compound & space group & system & functional & remark & result \\
\hline
phosphosilicate glass with one P to eight Si (modelled as Si32P4O74) & - & reaction P-O + NH3 → P-NH2 + H-O of one molecule with one P-O bond, at the bond with the lowest transition state found & PBE0-D3(BJ) on r2SCAN+rVV10 geometries & barely checked against measurements; the glass is a bond-switching model; probably about 0.2 eV too low, to judge by coupled cluster on molecules; a higher saddle may lie on the way & barrier height from the molecule's lowest-energy configuration adjacent to the bond 1.42 eV \\
(001) silicon with Al$_{2}$O$_{3}$ over an interlayer of SiO$_{2}$ & - & O atom (bonded to 2 Si at 1.61 to 1.65 Å with an angle of 138°; 3.4 Å from the defect's centre; 0.8 Å into the amorphous SiO2 from the Si/SiO2 interface at the channel's lower face) at a Si dangling bond (backed by three Si) (charge 0; spin moment 1 μB; 0.7 Å into the Si from the Si/SiO2 interface at the channel's lower face) in a stack & r2SCAN ΔSCF on HSE06 geometries & atoms' shifts narrowly missed their lab check; one small model of the interface; the mean of any spin-split line & ΔE$_{B}$(O 1s) relative to the average inside the defect-free amorphous SiO$_{2}$ on the upper channel surface -1.07 eV \\
elementary reaction SiO* → O* + Si* on the Si-terminated (011) surface of PtSi in the b < a < c axis setting & - & - & harmonic transition-state theory on optB88-vdW//rev-vdW-DF2 & the same calculation in rev-vdW-DF2 missed its lab check on barriers; the surface itself rearranges & log10 of the reverse rate constant in s⁻¹ at 300 °C, per site at unit coverages 11.3 \\
interfacial P at coincident Mo(001)/TiN(001) & - & areal solute density 1/0.79 nm⁻², commensurate 8:9 surface cells, θ = 45°, ε(TiN) = -0.7%, -0.7% & DFT (r2SCAN) & this method missed its lab check; an idealized interface, with no sites tried inside the TiN & Rice-Wang change in work of separation per solute atom, solute on the Mo fracture surface (negative if embrittling) -0.95 eV; change in work of separation per unit area (solute on the Mo fracture surface) -0.19 J m-2 \\
tetragonal (P42/nmc) HfO2 with V on 3.12% of the cation sites and N on 1.56% of the anion sites & - & stress-free, one quasi-random Hf31VO63N cell & DFT (r2SCAN) & not checked against measurements; the tetragonal cell is distorted, and is tetragonal only on average & shortest lattice parameter of the pseudocubic cell 5.060 Å; b$_{pc}$ (a$_{pc}$ ≤ b$_{pc}$ ≤ c$_{pc}$) 5.082 Å; max(a$_{pc}$, b$_{pc}$, c$_{pc}$) 5.220 Å \\
zero-bias junction of w-Al$_{0.67}$Sc$_{0.33}$N(0001) with Ru-terminated RuAl(001) on both sides & - & thickness 8 cation layers, zigzag-chain ordering of the minority cation, RuAl in the CsCl structure strained to the film's in-plane lattice, single domain, abrupt interfaces & r2SCAN+rVV10 & not checked against measurements; the electrode is strained by up to 5.5% & P$_{z}$(film center)/P$_{z}$(bulk) 96 % \\
AlN(0001) with every outermost Al atom capped, 75% by NH$_{2}$ and 25% by NH$_{3}$ & - & reaction N-H* + MoO2Br2 → N-MoOBr2(OH)*, simulation cell cross-section 1.00 nm² & ωB97M-V//r2SCAN+rVV10 & r2SCAN+rVV10 missed its lab check on barriers; a lower path may exist; a proton moves first, over the path's highest saddle; other bonds change too; the polar slab has an unscreened field & transition-state energy (relative to the separated reactants, after a proton's move) -0.49 eV \\
vacant O site near the interface of (001)-oriented monoclinic HfO$_{2}$ on amorphous SiO$_{2}$ & - & 4.8 Å into the amorphous SiO2 from interface 1, at a site bonded to 2 Si, Fermi level at the VBM of monoclinic HfO2, against O2 molecules & DFT (r2SCAN) & one site in one model; not checked against measurements & formation energy for a defect charge of +2 4.20 eV; formation energy for a defect charge of +1 5.15 eV; formation energy for a defect charge of 0 5.66 eV \\
Si & Fd-3m & ordered alloy with B on 1 of 8 Si sites, neutral Si7B cell of symmetry P-43m, in shear on (111) along [11-2], other stresses relaxed & DFT (r2SCAN) & - & true stress in shear at 21% strain 8.50 GPa; true stress in shear at 24.5% strain 9.20 GPa; true stress in shear at 28% strain 9.56 GPa; true stress in shear at 31.5% strain 9.83 GPa; true stress in shear at 35% strain 10.1 GPa; true stress in shear at 36.8% strain 10.0 GPa \\
antipolar Pbca-HfO$_{2}$ with 6.25% of the host cations replaced by scandium and 1.56% of the oxygen sites left vacant to compensate & - & ε$_{xx}$ = ε$_{yy}$ = -3% referred to the polar phase's (001) plane, this phase's own lowest-energy orientation, one SQS realization, Hf$_{30}$Sc$_{2}$O$_{63}$ & DFT (r2SCAN) & not checked against measurements & shortest lattice parameter of the pseudocubic cell 4.879 Å; b$_{pc}$ (a$_{pc}$ ≤ b$_{pc}$ ≤ c$_{pc}$) 5.083 Å; max(a$_{pc}$, b$_{pc}$, c$_{pc}$) 5.273 Å \\
amorphous InGaZnO_x (In/Ga/Zn molar ratio 4/2/3) & - & O atom (bonded to 2 In and 1 Ga; 3.09 Å from the defect) at an O vacancy holding one H (charge -1; as H on metal; the missing O was bonded to 2 In and 1 Ga; nearest metals In at 1.9 Å, In at 2.1 Å, Ga at 2.9 Å, In at 3.1 Å and Ga at 3.2 Å) & LAK on r2SCAN geometries & such values missed their lab check; a learned potential made the glass; it may ionize in a larger cell; metals trap two of the electrons, and in HSE06 such forms are almost never as stable as charge +1; includes a lasting rearrangement of the glass & ¹⁷O quadrupolar coupling constant C_Q 4.88 MHz \\
gas-phase reaction SeMe(OtBu) → SeMe + OtBu & - & - & PBE0-D3(BJ) & not checked against measurements & bond dissociation enthalpy (BDE) at 298 K 214.7 kJ mol⁻¹; reaction entropy ΔS$_{r}$ (298 K, 1 bar) 169 J/(mol K) \\
MoSi2 & I4/mmm & W migration by the interstitial mechanism & DFT (r2SCAN) & not checked against measurements; may not be converged with the cell's size & solution energy at the highest saddle point, relative to bulk W 9.45 eV \\
bare (100) face of TiN & - & C atom (bonded to H and 2 N; C-N 1.32 to 1.34 Å) of intact adsorbed 1,2,4-triazole, surface coverage 0.86 nm⁻² & r2SCAN on r2SCAN+rVV10 geometries & a charge-transfer final state, so the main line may lie higher & Bader charge on C in the core-hole state, including the charge of the hole -0.29 e; ΔN$_{Bader}$ of the adsorbate (core-hole state minus ground state, overestimates charge transfer) 1.00 \\
splitting of adsorbed BH$_{2}$N(C(CH$_{3}$)(NCH$_{3}$))(CH$_{3}$) into surface-bound BH$_{2}$ and N,N'-dimethylacetamidinate fragments on the (0001) face of ruthenium & - & Me-amd: N,N'-dimethylacetamidinate & non-spin-polarized r2SCAN+rVV10//rev-vdW-DF2 & the same calculation in rev-vdW-DF2 missed its lab check; these minima needn't be the lowest & E$_{TS}$ − E$_{min}$, with min the local minimum just before the transition state 0.784 eV; reverse barrier from the local minimum just after the transition state 0.375 eV \\
amorphous oxide of Ga and Zn in the atomic ratio 1:5 & - & Zn atom (bonded to 4 O; 2.35 Å from the defect) at an O vacancy holding two H (charge +2; as one H on metal and a hydroxyl; the missing O was bonded to 2 Ga and 1 Zn; nearest metals Ga at 1.4 Å, Zn at 1.9 Å, Ga at 2.3 Å, Zn at 3.6 Å and Zn at 3.6 Å) & HSE06 on r2SCAN geometries & such values missed their lab check; a learned potential made the glass; includes a lasting rearrangement of the glass & C_Q(⁶⁷Zn) -17.2 MHz \\
KIn$_{4}$ & I4/mmm, tetragonal & r2SCAN lattice parameters and atomic positions & LAK & - & areal ballistic conductance for transport normal to the (001) plane 0.156 ×10¹⁵ S/m²; areal ballistic conductance for transport normal to the (100) plane 0.389 ×10¹⁵ S/m²; areal ballistic conductance for transport normal to the (110) plane 0.370 ×10¹⁵ S/m²; areal ballistic conductance for transport normal to the (101) plane 0.368 ×10¹⁵ S/m²; areal ballistic conductance for transport normal to the (111) plane 0.358 ×10¹⁵ S/m² \\
BaTiO3 & P4mm & tetragonal perovskite structure, in shear on (010) along [100], other stresses relaxed & HSE06 on r2SCAN geometries & the same calculation in r2SCAN missed its lab check; in r2SCAN the structure is unstable, or nearly so, even before it's strained; earlier instabilities weren't tested & ideal shear strength (estimated at the r2SCAN peak strain) 24.5 GPa \\
fcc Rh(100) under a thin melt-quenched SiO2 layer deposited with about 4 extra O atoms per nm² & - & layer areal density 43 atoms/nm², average of 2 samples, 116 Å² in-plane cell & LAK + Boltzmann transport & the same calculation in r2SCAN missed its lab check; a learned potential made the layer & drift-momentum loss fraction 1 − p on electron scattering (specular = 0) 0.955; thickness-normalized surface resistivity contribution, Δρ·t per surface, thick film 6.30 μΩ cm nm \\
reaction Al(CH3CH(CH2)CH3)3* → Al(CH3CH(CH2)CH3)2* + CH3CH(CH2)CH3* on Al-terminated Al3Ta(110) & - & - & RPBE//rev-vdW-DF2 & - & transition-state energy referenced to the vapor-phase reactant 0.52 eV \\
amorphous oxide of In and Ga in the atomic ratio 1:2 & - & O vacancy (charge +1; the missing O was bonded to 3 Ga; nearest metals Ga at 1.8 Å, Ga at 2.3 Å, Ga at 2.7 Å, Ga at 2.9 Å and Ga at 3.0 Å) & DFT (r2SCAN) & not checked against measurements; a learned potential made the glass; it may ionize in a larger cell; this form is never the stable one in HSE06 & overall ESR hyperfine broadening from In, Ga and H nuclei (standard deviation σ) 130.2 mT; rms width of the whole ESR spectrum from In, Ga and H hyperfine coupling with the dominant nucleus omitted 26.4 mT; PR_spin (fraction of cell, ≈180 atoms) 0.027 \\
amorphous In$_{2}$O$_{3}$ capped with amorphous HfO$_{2}$ & - & Hf atom (bonded to 6 O at 2.02 to 2.43 Å and 1 F at 2.09 Å; bonded to the added F; 0.7 Å into the amorphous HfO2 from the interface) at an O vacancy with added 2 F (charge 0; 0.8 Å into the amorphous In2O3 from the interface) in a stack & r2SCAN ΔSCF on HSE06 geometries & atoms' shifts narrowly missed their lab check; one small model of the interface; the frozen core made Hf's shifts 21% too large in test molecules & change in the same atom's Hf 4f binding energy on introducing the defect 0.26 eV \\
bare C54-TiSi2(001) & - & MoF6 adsorbed, 1.57 nm² cell & transition-state theory on r2SCAN+rVV10 & not checked against measurements; a lower, reacted state exists; includes a rearrangement of the surface; the adsorbed molecule has a nearly broken bond; the slab has a lower form & Arrhenius activation energy of molecular desorption at 250 °C 4.42 eV; log₁₀ of the Arrhenius prefactor for desorption of the intact molecule, in s⁻¹, at 250 °C 17.9; log10 of the rate constant for non-dissociative desorption in s⁻¹ at 150 °C -34.8; log10 of the rate constant for non-dissociative desorption in s⁻¹ at 250 °C -24.7; log10 of the rate constant for non-dissociative desorption in s⁻¹ at 350 °C -17.9; log10 of the rate constant for non-dissociative desorption in s⁻¹ at 450 °C -13.0 \\
amorphous Si3N4 with 4.3 NH2 and 4.3 NH per nm² & - & reaction N-H* + RuCpEt(CO)2 → N-RuEt(CO)2* + CpH (RuCpEt(CO)2 = dicarbonyl(cyclopentadienyl)(ethyl)ruthenium) at a full inhibitor layer of acetylacetone (enol) (bound by Hacac + NH2* → C5H7O2* + NH3; 3.4 per nm²), less one molecule per cell,, 1.16 nm² cell, gas at 10 Pa & transition-state theory on ωB97M-V//r2SCAN+rVV10 & not checked against measurements; an unconfirmed saddle; its edge-sharing tetrahedra may be unusually reactive; one patch of a glass that a learned potential made; the slab has a lower form; with estimated vibrations & Arrhenius activation energy at 250 °C, relative to the adsorbed state 2.83 eV; lg(k/s⁻¹) for the reaction starting from the adsorbed state, 250 °C -15.0; common logarithm of the rate coefficient for the reverse process (per second) at 250 °C 6.2; log10 of the reactive sticking probability at 250 °C -25.1 \\
α-cristobalite SiO2(101) with 4.9 F per nm² & - & ligand transfer F* + GeCl4 → Cl* + GeFCl3, which hands Cl to a top Si atom (originally bonded to 3 O and 1 F), 1.63 nm² cell & r2SCAN+rVV10 & not checked against measurements & E$_{ads}$ of the reactant prior to reaction (more negative = stronger binding) -0.39 eV; net reaction energy including product desorption, relative to the separated reactants 0.61 eV; final-state energy before desorption, relative to the separated reactants 0.32 eV; product desorption energy 0.30 eV \\
Zr + In system (two neutral atoms in free space) & - & lowest state found, referenced to the free atoms & scalar-relativistic PBE0 & not checked against measurements & interaction energy ΔE$_{int}$ at 0.3 Å 11459.9 eV; interaction energy ΔE$_{int}$ at 0.35 Å 7877.0 eV; interaction energy ΔE$_{int}$ at 0.4 Å 5439.1 eV; interaction energy ΔE$_{int}$ at 0.45 Å 3858.4 eV; interaction energy ΔE$_{int}$ at 0.5 Å 2834.9 eV; interaction energy ΔE$_{int}$ at 0.6 Å 1635.3 eV \\
aqueous cleavage of the Si-O bond of Si(C2H5)(OH)2-OSiH3 (a cluster model of a low-k film or a silane's monolayer) by water & - & associative mechanism, in pure water, 3 extra water molecules treated explicitly & ωB97M-V/SMD//B3LYP-D4 & this method missed its lab check & Gibbs free energy of the reactant complex relative to the separated reactants at 25 °C 13.9 kJ mol⁻¹; relative Gibbs energy of the intermediate adduct (25 °C, separated reactants taken as zero) 110.9 kJ mol⁻¹; Gibbs free energy change from the separated reactants to the product complex at 25 °C 29.8 kJ mol⁻¹ \\
hydrogen interstitial (H_i) in a-In-Ga-Zn-O with In:Ga:Zn = 2:2:1 & - & site-averaged value & HSE06 (relaxed in HSE06) & a learned potential made the glass; not checked against measurements; only 11 of 32 sites gave a value; in r2SCAN it would probably ionise first at some sites; a larger cell would probably lower r2SCAN's barrier at most sites & minimum one-step migration barrier of H from a metal cation to a lattice oxygen, giving OH, in the -1 charge state 1.21 eV \\
N on O's site in amorphous InGaZnO4 of low density (4.75 g/cm³) & - & at an O site originally bonded to Ga at 1.82 Å, In at 2.15 Å, In at 2.16 Å & HISS & a learned potential made the glass; not checked against measurements, and a related check on crystals missed; a single hole may be bound too weakly; one site in one model & effective electron correlation energy (U) 1.53 eV \\
SrRh$_{2}$P$_{2}$ & I4/mmm, tetragonal & r2SCAN lattice parameters and atomic positions & LAK & - & areal ballistic conductance for transport normal to the (001) plane 0.420 ×10¹⁵ S/m²; areal ballistic conductance for transport normal to the (100) plane 0.553 ×10¹⁵ S/m²; areal ballistic conductance for transport normal to the (110) plane 0.589 ×10¹⁵ S/m²; areal ballistic conductance for transport normal to the (101) plane 0.551 ×10¹⁵ S/m²; areal ballistic conductance for transport normal to the (111) plane 0.586 ×10¹⁵ S/m² \\
gaseous OsH3 & - & name: osmium trihydride & ωB97M-V//ωB97X-D3(BJ) & - & spin multiplicity of the ground state 2 \\
polar orthorhombic (Pca21) Hf0.5Zr0.5O2 with Ga on 6.25% of the cation sites and compensating vacancies on 1.56% of the O sites & - & stress-free, one quasi-random Hf15Zr15Ga2O63 cell, single domain, axis 1 the long one and 3 along the polarization as counted from fluorite & r2SCAN+rVV10 & not checked against measurements & d33 -1.5 pm/V; d31 -3.0 pm/V; d32 -2.7 pm/V; d15 -3.3 pm/V; d24 12.0 pm/V; d33,f (clamped film, along c) -3.20 pm/V \\